Computed values

At the HSE06 level, F on O's site next to Ti on Hf's site in monoclinic HfO2 (space group P21/c) (charge -1, spin 1, on the O site with 3 Hf at a mean 2.08 Å, about C1 symmetry, nucleus: O with 3 Hf at 2.09 to 2.18 Å and 1 Ti at 2.21 Å, 2.21 Å from the atom with the most spin) shows a local p-channel spin population (PAW-sphere projection) of 0.002 electrons.
According to HSE06, a Co substitutional on Zr (CoZr) in monoclinic O$_2$Zr (space group P2$_1$/c, #14) (charge +1, spin 2, about C1 symmetry, nucleus: O with 1 Co at 1.73 Å and 2 Zr at 2.25 to 2.26 Å, 1.73 Å from the atom with the most spin) (remark: a lower, rearranged state exists; the ground state is unsure) has a local p-channel spin population (PAW-sphere projection) of 0.276 electrons.
At the HSE06 level, the Mg–Mg complex (MgAl–MgAl) in 2H-AlN (charge -1, spin 1/2, about Cs symmetry, nucleus: N with 3 Al at 1.84 to 1.87 Å and 1 Mg at 2.01 Å, 3.23 Å from the atom with the most spin, mean of 2 alike) shows a local p-channel spin population (PAW-sphere projection) of 0.028 electrons.
According to HSE06, an Au substitutional on Ti (AuTi) in tetragonal O$_3$SrTi (space group I4/mcm, #140) (charge 0, spin 1/2, about C1 symmetry, nucleus: O with 1 Ti at 1.83 Å, 1 Au at 2.15 Å and 3 Sr at 2.56 to 2.80 Å, 2.15 Å from the atom with the most spin) (remark: this charge is never the stable one; some of the distortion may be the host's own) has a local p-channel spin population (PAW-sphere projection) of 0.148 electrons.
According to HSE06, the H–Mg complex (H$_\text{i}$–Mg$_\text{B}$) in h-BN (at the measured lattice, charge +1, spin 1/2, about C1 symmetry, nucleus: N with 3 B at 1.44 to 1.46 Å, 2.42 Å from the atom with the most spin) has a local p-channel spin population (PAW-sphere projection) of 0.035 electrons.
According to HSE06, the Ga–Ga complex (GaAl–GaAl) in alpha-Al$_2$O$_3$ (charge -1, spin 1/2, about C1 symmetry, nucleus: O with 3 Al at 1.81 to 1.92 Å and 1 Ga at 1.98 Å, 1.98 Å from the atom with the most spin) (remark: this charge is never the stable one) has a local p-channel spin population (PAW-sphere projection) of 0.069 electrons.
At the HSE06 level, Ge on Si's site next to S on O's site in α-quartz SiO2 (space group P3221) (charge -1, spin 1/2, about C1 symmetry, nucleus: O with 2 Si at 1.60 to 1.62 Å, 4.24 Å from the atom with the most spin) (remark: a lower, rearranged state exists) shows a local p-channel spin population (PAW-sphere projection) of 0.004 electrons.
At the HSE06 level, Hf on Ge's site next to interstitial H in α-quartz GeO2 (space group P3121) (charge 0, spin 1/2, about C1 symmetry, nucleus: O with 1 H at 0.98 Å, 1 Hf at 2.02 Å and 1 Ge at 2.18 Å, 2.18 Å from the atom with the most spin) (remark: this charge is never the stable one) shows a local p-channel spin population (PAW-sphere projection) of 0.122 electrons.